According to PBE0-D3(BJ)/SMD//B3LYP-D4, the aqueous oxidation of the Si-Sb bond of SiF3-SbH2 (a cluster model of antimony-doped silicon) by HO2⁻ (3 further explicit waters, etchant at 1 mol/L, multistep oxidation) (remark: this method missed its lab check; no saddle was found, so a constrained structure stands in for it) has an activation free energy from the separated reactants to the first transition state (Si–O bond formation) at 25 °C of 22.7 kJ mol⁻¹.